DFT results

Mg5ZnO6 in C2/m, neutral vacant Mg site (VMg) (site 3 of 3), supercell size: 24 atoms
functional: rSCAN
total spin moment per cell: 2 μB
largest atomic spin magnetic moment: 0.253 μB

InAlPSb in P1, Al-site Fe (FeAl) (site 3 of 3), 1/6 substitution
functional: optB88-vdW
remark: doubtful: the moment doesn't fit the electron count, so bands are partly filled on this k-mesh
total spin moment per cell: 3.838 μB
largest atomic spin magnetic moment: 3.082 μB

Cu3In2GaSe6 in P-4m2, neutral In-on-Cu antisite (InCu) (site 2 of 2), supercell size: 24 atoms
functional: DFT-LDA
total spin moment per cell: 0.001 μB
largest atomic spin magnetic moment: 0.000 μB

Ge2SiN4 in I-42d, Si-site vanadium, 1/4 substitution
functional: revPBE
total spin moment per cell: 1 μB
largest atomic spin magnetic moment: 0.892 μB

ilmenite-type MnTiO3, neutral vacant Mn site (VMn), supercell size: 40 atoms
functional: DFT (PBEsol)
total spin moment per cell: 3.04 μB
largest atomic spin magnetic moment: 4.249 μB

Li7SbO6 in R3, neutral Li vacancy (site 3 of 3), 28-atom cell
functional: DFT (PBEsol)
remark: doubtful
total spin moment per cell: 0.999 μB
largest atomic spin magnetic moment: 0.130 μB

MgZnO2 in R-3m, neutral Mg vacancy, 32-atom cell
functional: DFT-LDA
remark: doubtful: the moment doesn't fit the electron count, so bands are partly filled on this k-mesh
total spin moment per cell: 1.354 μB
largest atomic spin magnetic moment: 0.136 μB

RbMg4ScAs4 in P2/m, neutral Sc-on-Mg antisite (ScMg) (7-fold site), supercell size: 30 atoms
functional: DFT (PBEsol)
remark: doubtful
total spin moment per cell: 0.048 μB
largest atomic spin magnetic moment: 0.011 μB

In3Ga3PAs5 in Pmm2, neutral vacant As site (VAs) (site 1 of 3), supercell size: 24 atoms
functional: r2SCAN meta-GGA
remark: doubtful: the moment doesn't fit the electron count, so bands are partly filled on this k-mesh
total spin moment per cell: 0.898 μB
largest atomic spin magnetic moment: 0.118 μB

WMoS3Se in P3m1, S-site Bi (BiS) (site 2 of 3), 3.7% Bi doping
functional: PBE+D3(BJ)
remark: doubtful: the moment doesn't fit the electron count, so bands are partly filled on this k-mesh
total spin moment per cell: 0.753 μB
largest atomic spin magnetic moment: 0.110 μB

CdZnIn4O8 in F-43m, N substituting for O (next to 3 In and 1 Zn), 12.5% N
functional: r2SCAN meta-GGA
total spin moment per cell: 1 μB

ordered Hg0.5Zn0.5Se in P3m1, Se-site Bi (BiSe) (next to 3 Hg and 1 Zn), 1/16 substitution
functional: r2SCAN meta-GGA
remark: doubtful: the moment doesn't fit the electron count, so bands are partly filled on this k-mesh
total spin moment per cell: 0.667 μB
largest atomic spin magnetic moment: 0.163 μB